Computed values

According to r2SCAN meta-GGA, LaZrCu (space group Cmcm) has a formation energy from the elements of -0.04 eV atom⁻¹.

According to OFR2, Co7Pt (space group Fm-3m) has an average DOS within approximately ±0.4 eV of the Fermi level of 1.075 states/eV per atom, a spin polarisation in the vicinity of the Fermi level of -69.99 %, a largest local magnetic moment (spin contribution) of 1.786 Bohr magnetons and a mixing enthalpy (reference states: Co and Pt, both in space group Fm-3m) of -3.879 meV per atom.

According to r2SCAN meta-GGA, silver incorporated on the silicon sublattice (site 2 of 2) in SiO2 (space group Cc) (1-in-12 replacement) (remark: doubtful: the cell isn't fully relaxed) has a calculated largest energy gap near the Fermi level of 4.291 eV and a calculated energy gap between occupied and unoccupied states of 0.765 eV. Experimentally, undoped SiO2 (phase not stated) has a band gap of 9.0 eV (300 K).

At the DFT (PBEsol) level, a neutral manganese antisite on the lithium site in LiMnPO5 (space group P-1) (32-atom supercell, referenced to the pure elements) shows an E_form of 2.01 eV.

According to MACE-MPA-0 (machine-learned potential), the (100) surface of Sc2Co2Si (space group C2/c) (12.7 Å film) has a γ_surf of 1.80 J m⁻².

At the r²SCAN+SOC level, Cs2HfCl4Br2(1 0 0) (space group C2/m) (film thickness 12.7 Å) shows a valence band maximum below the vacuum level of 6.36 eV.

At the HSE06 hybrid DFT level, silicon incorporated on the platinum sublattice in A15 Nb3Pt (1-in-8 replacement) shows a ΔE_sub of -0.55 eV.

According to PET-OMAD-S (machine-learned potential), rhodium incorporated on the silicon sublattice in epsilon-FeSi-type NiSi (1-in-16 replacement) has a ΔE_sub of -1.97 eV.

According to DFT (PBEsol), fluorine incorporated on the oxygen sublattice (next to 3 Fe and 1 Zn) in Zn2VFe3O8 (space group R-3m) (1-in-16 replacement) (remark: doubtful) has an average DOS within approximately ±0.4 eV of the Fermi level of 0.554 states/eV per atom, a spin polarisation in the vicinity of the Fermi level of -45.88 %, a total magnetization of the cell of 25.37 Bohr magnetons and a largest local magnetic moment (spin contribution) of 3.605 Bohr magnetons.

At the MS2 level, Nb3SiC (space group Cmcm) shows an average DOS within approximately ±0.4 eV of the Fermi level of 0.426 states/eV per atom.

According to r2SCAN meta-GGA, mercury incorporated on the silver sublattice in Ca2Mg3Ag (space group P63/mmc) (1-in-6 replacement) has a ΔE_sub of -0.56 eV.

According to OFR2, Li6Be3Si2Ge (space group Imm2) has an average volume per atom of 11.9 Å3/atom.

At the DFT (PBEsol) level, Ba3LaO4(0 1 0) (space group C2/m) (film thickness 9.4 Å) shows a work function φ of 2.39 eV.

At the HSE06 hybrid DFT level, Zr2TiGeO8 (space group Cmmm) shows a calculated electronic band gap of 3.34 eV.

At the HSE12s level, a neutral Si vacancy in Ni5Ga2Si (space group I4/mmm) (32-atom cell) shows an average DOS within approximately ±0.4 eV of the Fermi level of 0.419 states/eV per atom.

At the r²SCAN+D4 level, a neutral phosphorus vacancy defect (next to 2 Al and 2 Ga) in Ga5Al3P2As6 (space group Pm) (supercell size: 32 atoms) (remark: doubtful) shows a total magnetization of the cell of 0.333 Bohr magnetons and a largest local magnetic moment (spin contribution) of 0.041 Bohr magnetons.

According to rVV10, a neutral tellurium antisite on the vanadium site in VPt2S4Te2 (space group P-1) (supercell size: 36 atoms) has an average DOS within approximately ±0.4 eV of the Fermi level of 0.342 states/eV per atom, a spin polarisation in the vicinity of the Fermi level of 38.98 %, a total magnetization of the cell of 4.795 Bohr magnetons and a largest local magnetic moment (spin contribution) of 1.442 Bohr magnetons.

According to DFT-LDA, hafnium incorporated on the tantalum sublattice (site 2 of 2) in 4Hb-TaSe2 (1-in-12 replacement) has an average DOS within approximately ±0.4 eV of the Fermi level of 0.585 states/eV per atom.

At the DFT (PBEsol) level, a neutral Sn-on-Ag antisite (site 1 of 7) in AuAg12Sn3 (space group Amm2) (32-atom cell) shows an average DOS within approximately ±0.4 eV of the Fermi level of 0.273 states/eV per atom.

According to HSE06 hybrid DFT, Li2SiSe3 (space group Cmc21) has a calculated electronic band gap of 3.24 eV.

According to DFT (PBEsol), Hf5RhSb2(1 0 1) (space group I4/mcm) (film thickness 4.9 Å) has a work function φ of 4.15 eV.

According to r2SCAN meta-GGA, YbAgBi (space group P63mc) has an average volume per atom of 26.1 Å3/atom.

According to r2SCAN meta-GGA, a neutral yttrium vacancy defect in YMnAlS4 (space group Imma) (supercell size: 28 atoms) (remark: not the ground state) has an average DOS within approximately ±0.4 eV of the Fermi level of 0.222 states/eV per atom, a spin polarisation in the vicinity of the Fermi level of 97.80 %, a total magnetization of the cell of 17 Bohr magnetons and a largest local magnetic moment (spin contribution) of 4.056 Bohr magnetons.

At the PBEsol+DMFT level, FePt(1 0 0) (space group C2/m) (film thickness 8.6 Å) shows a highest long-lived on-site d-electron moment in the paramagnetic (PM) phase of 2.789 Bohr magnetons and an instantaneous d-shell moment (maximum over sites) of 2.952 Bohr magnetons.

According to vdW-DF2, BaCaSb(1 0 0) (space group P4/nmm) (film thickness 12.3 Å) has an average DOS within approximately ±0.2 eV of the Fermi level of 1.144 states/eV per atom.

At the TM level, cadmium incorporated on the germanium sublattice in orthorhombic MgGeN2 (1-in-8 replacement) (remark: doubtful: it includes the strain energy of another functional's geometry) shows a ΔE_sub of 5.52 eV.

According to DFT (PBEsol), Ti2RhC(11-20) (space group R-3m) (film thickness 7.4 Å) has a γ_surf of 2.61 J m⁻².

According to HSE06 hybrid DFT, Cu substituting for Ag (5-fold site) in Ag6SiSO8 (space group I41/amd) (1 in 12) (remark: doubtful: it includes the strain energy of another functional's geometry) has a ΔE_sub of -0.41 eV.

At the DFT (PBEsol) level, Rb2NaRuF6(1 1 0) (space group Fm-3m) (film thickness 6.0 Å) shows a CBM depth below vacuum of 3.56 eV.

According to r²SCAN+rVV10, a neutral lithium vacancy defect in LiMgFeO3 (space group C2) (supercell size: 36 atoms) has a total magnetization of the cell of 1 Bohr magnetons and a largest local magnetic moment (spin contribution) of 3.971 Bohr magnetons.

According to HSE06 hybrid DFT, Cs4CrSe3S (space group Cm) has a formation energy from the elements of -1.07 eV atom⁻¹.

According to GAM, InGaF6(11-20) (space group R-3) (film thickness 5.2 Å) has a calculated minimum direct energy gap of 3.983 eV.